Computed values

V (110)–MgF2 (100) (rutile type) interface by r2SCAN+rVV10 => metal–substrate distance 1.87 Å
Mo0.25W0.75Te2 on PtSe2 by r2SCAN+rVV10 with HSE06 band edges => electron barrier from PtSe2 into Mo0.25W0.75Te2 0.355 eV
ZrIr3 contact to Ga2AsP (001) by r2SCAN with HSE06 band edges (remark: this method failed its lab check) => n-type Schottky barrier 0.67 eV, p-type Schottky barrier 1.13 eV
Mg2Y on β-Ga2O3(001) by r2SCAN with HSE06 band edges (remark: this method failed its lab check) => n-type Schottky barrier -0.15 eV, p-type Schottky barrier 4.34 eV
amorphous SiO2/largely crystalline HfO2 with a layer of Pr oxide by r2SCAN with HSE06's opening (remark: a learned potential made the glass; 4f levels left out) => theoretical slab energy gap (Ec − Ev) 4.913 eV
AgZr/Al2O3 interface by r2SCAN with HSE06 band edges (remark: a learned potential made the glass; doubtful) => p-type Schottky barrier 4.531 eV
W (110)–LiTaO3 (11−20) (lithium niobate type) interface by r2SCAN+rVV10 with HSE06 band edges => n-type Schottky barrier 1.27 eV
P-6m2 WC(10-10) on I-42d AgGaS2(101) by r2SCAN+rVV10 (remark: this method failed a lab check: work of separation) => ideal work of separation (W_sep) 1.53 J m⁻²
solid solution of boron in tungsten at a temperature of 600 K by DFT (r2SCAN) => segregation free energy at grain boundaries (ΔF_seg) -3.833 eV, E_seg,min -4.645 eV, ΔV per solute atom 9.631 Å³
TaTe4 (100) (P4/mcc)/YCuS2 (100) (Pnma) stack by r2SCAN+rVV10 => shortest film–substrate distance 3.15 Å, interface dipole potential step ΔV -0.51 eV
F-43m ScPtSb(100) on Pnma PbCl2(100) by r2SCAN+rVV10 => ideal work of separation (W_sep) 1.05 J m⁻², shortest film–substrate distance 2.50 Å, interface dipole potential step ΔV -0.87 eV
largely disordered BaTa/HfSiO4 interface by DFT (r2SCAN) (remark: a learned potential made the glass) => work function of the metal surface exposed by separating the interface 2.366 eV, W_sep (unrelaxed) 2.736 J m⁻²
H as an interstitial at the interface of NiGe(010) on Ge(001), 1.55×10¹⁴ per cm² by hybrid DFT (HSE06) (remark: another sort of site lies lower; an idealized interface; the same calculation in r2SCAN failed its lab check) => ΦBn 0.59 eV, SBH for holes 0.16 eV
LaP (100) (Fm-3m)/HfS3 (001) (P2_1/m) interface by r2SCAN+rVV10 with HSE06 band edges => hole barrier from LaP into HfS3 1.26 eV, electron barrier from HfS3 into LaP -0.60 eV
Ni (001)–CaO (001) (rock salt type) interface by r2SCAN+rVV10 (remark: this method failed a lab check: a work of adhesion's change between two substrates) => separation work 1.14 J m⁻², W_adh (upper limit 2 × metal surface energy) 1.14 J m⁻², Young–Dupré contact angle 127 ° [experiment: Ni on CaO: work of adhesion = 0.697 J/m² (liquid metal, sessile drop)]
AgTcO4 (112) (I4_1/a)/InNbO4 (010) (P2/c) stack by r2SCAN+rVV10 => ideal work of separation (W_sep) 0.68 J m⁻², shortest film–substrate distance 2.20 Å, interface dipole potential step ΔV 0.27 eV